Computed values

r2SCAN+rVV10 gives an orthorhombic CdO₃Zn₂(100) slab (space group Cmc2₁) a surface energy γ of 1.2 J/m2.
r2SCAN meta-GGA predicts that tetragonal AgPd₂Pr₂ (space group P4/mbm) has a bulk modulus B of 78 GPa.
r2SCAN meta-GGA predicts that MoGa26As27 (space group F-43m) has a bulk modulus B of 73 GPa.
r2SCAN meta-GGA predicts that a tetragonal AlAu₃Pd₄(116) slab (space group I4/mmm) has a surface energy γ of 1.4 J/m2.
r2SCAN+rVV10, against HSE06's band edges predicts that a substitutional rhodium impurity at the tin site (RhSn) in 4H-S₂Sn has a depth of the donor charge transition level from the CBM of 1.58 eV, a defect acceptor level above the valence band edge of 0.81 eV, an energy separation between the deepest defect level and the nearest band edge of 0.81 eV, a defect luminescence band maximum of 1.05 eV and a classical carrier capture barrier ΔEb of 0.95 eV.
r2SCAN meta-GGA gives a beta-B₄O₇Sn(010) slab a VBM depth below vacuum of 5.2 eV.
r2SCAN meta-GGA predicts that cubic B₂N₄Sr₃ (space group Pm3̄m) has a shear modulus of elasticity of 38 GPa and a Young's modulus of 97 GPa.
r2SCAN meta-GGA gives a neutral vacant zirconium site (VZr) in hexagonal CoSnZr (space group P6̄2m) a vacancy-induced Δμ_tot of 0.00 μB.
PBE0 predicts that triclinic F₄₈FeIn₈P₇ (space group P1) (remark: the magnetic order is undecided) has a largest site-resolved magnetic moment of 4.01 μB and a magnetic polarization J of 0.05 T.
DFT (PBEsol) predicts that an orthorhombic MoPt₃Si₄(001) slab (space group Pnma) has a work function of 4.7 eV.
r2SCANh gives tetragonal AgAs₁₆Be₇Sn₈ (space group I4̄) an average volume per atom of 23 Å3/atom.
HSE06 hybrid DFT gives monoclinic CsLiO₄Zn₃ (space group Cm) a calculated E_gap of 3.5 eV.
r2SCAN meta-GGA gives Sc3Rh5B2 (space group P4/mbm) a D_calc of 8.08 g cm⁻³, a ΔE vs. competing phases of -53 meV/atom, an atomization energy per atom of 6.11 eV per atom and a DOS at the Fermi level of 0.36 per eV per atom.
the study of a defect (r2SCAN, against HSE06's band edges) gives hydrogen at an interstitial site (Hᵢ) in monoclinic N₃Na₃Tc (space group P2₁/c) a formation energy of H_i⁺ at the VBM of -0.24 eV and a defect formation energy for a midgap Fermi level, minimized over the allowed atomic chemical potentials of 0.94 eV.
r2SCAN meta-GGA gives Ca2AgSbO6 (space group P21/m) a calculated E_gap of 0.9 eV.
r2SCAN meta-GGA predicts that rhombohedral Cu₂GaSr (space group R3̄m) has a bulk modulus B of 60 GPa.